{"formula": "bare RuO2(110)", "case": "reaction SiMe3(NMe2) → SiMe3* + NMe2* (dissociative adsorption), 1.18 nm² cell", "xc": "r2SCAN+rVV10", "remark": "r2SCAN+rVV10's magnetism here may be an artefact", "Si-N distance at the transition state (a bond that the reaction breaks) [Å]": 2.08, "lower bound on the transition state's imaginary frequency [cm-1]": 41}
{"formula": "bare (100) face of TiN", "case": "reaction SiMe2(nBu)(NMe2) → SiMe2(nBu)* + NMe2* (SiMe2(nBu)(NMe2) = butyl(dimethylamino)dimethylsilane), supercell area of 1.16 nm²", "xc": "r2SCAN+rVV10", "remark": "crowded by its periodic images", "Si-N distance at the transition state (a bond that the reaction breaks) [Å]": 1.98, "lower bound on the transition state's imaginary frequency [cm-1]": 114}